* monoclinic Zn2CdC3N6 (space group C2/m, no. 12): r²SCAN ρ 4.406 g/cc, avg. NN distance r_NN 1.480 Å, unit-cell parameter a 5.786 Å, b 10.02 Å, c-axis length 5.099 Å, angle between the a and c axes of the conventional cell 112.2 degrees